Calculated properties

compound  symmetry  case  theory  resistivity ρ at 300 K [uOhm cm]
tetragonal Co2HfSi2  I4/mmm  +3% biaxial strain in the (100) plane, other dimensions held  DFT (PBEsol)  16
rhombohedral LaYS2  R-3m  -  DFT (r2SCAN)  21